DFT results

With r²SCAN+rVV10, we obtain for bis(acetylacetonato)dioxomolybdenum adsorbed on a full inhibitor layer of butanethiol (bound by BuSH → C4H9S* + ½ H2; 6.1 per nm²), less one molecule per cell, on clean tungsten (110) surface (1.48 nm² periodic slab model) (remark: the reference layer relaxed to a lower form) a smallest separation between an O atom of the molecule and an H atom of an inhibitor of 2.40 Å, a height of the precursor Mo atom above the topmost heavy atom of the undisturbed layer of 1.4 Å and a Q$_{Bader}$(adsorbate) of -0.33 e.
With r²SCAN+rVV10, we obtain for Mo(CO)6 adsorbed on a full inhibitor layer of butanoic acid (bound by nPrCOOH → C4H7O2* + ½ H2; 5.6 per nm²) on clean TiN(100) (1.78 nm² periodic slab model) a smallest separation between an O atom of the molecule and an H atom of an inhibitor of 2.53 Å, a height of the precursor Mo atom above the topmost heavy atom of the undisturbed layer of 2.8 Å and a Q$_{Bader}$(adsorbate) of -0.04 e.
Calculations on dicobalt hexacarbonyl tert-butylacetylene adsorbed on a full inhibitor layer of aniline (bound by aniline → C6H6N* + ½ H2; 1.9 per nm²) on bare Ru(0001) (1.57 nm² cell) with r²SCAN+rVV10 yield a smallest separation between an O atom of the molecule and an H atom of an inhibitor of 2.38 Å, a height of the precursor Co atom above the topmost heavy atom of the undisturbed layer of 3.2 Å and a Q$_{Bader}$(adsorbate) of -0.09 e.